Simulation summary

compound	system	method	remark	segregation-induced change in GB specific resistance [fΩ m²]	RA product [fΩ m²]	mean reflection coefficient for electrons [%]	ballistic Landauer conductance per unit area [×10¹⁵ S/m²]
F at the Σ3 (112) coherent twin (symmetric tilt about [1-10]) in bcc Mo	solute in interstitial positions, 8.22 per nm² of boundary area	r2SCAN + Landauer transport	this method missed its lab check on pure metals' clean boundaries; the solute changed the boundary's structure; may not be converged	0.853	1.51	64.3	0.4273
Mn at the (10-12)[1-210] symmetric tilt grain boundary in hcp Ru	substituted for Ru, areal solute concentration 5.84 atoms/nm²	r2SCAN + Landauer transport	this method missed its lab check on pure metals' clean boundaries; the functionals differ widely on the added resistance; what a magnetic solute adds depends strongly on the functional; the functionals differ on the solute's moment; may not be converged	0.015	0.559	49.4	0.8824
interstitial O at the Σ27 35.4° asymmetric GB (1 -4 1)/(-11 -4 5) in fcc Cu	rank 1 among 91 sites, lowest MLIP energy first, solute density 1.23 nm⁻²	r2SCAN + Landauer transport	this method missed its lab check on pure metals' clean boundaries	0.146	0.313	26.1	0.8353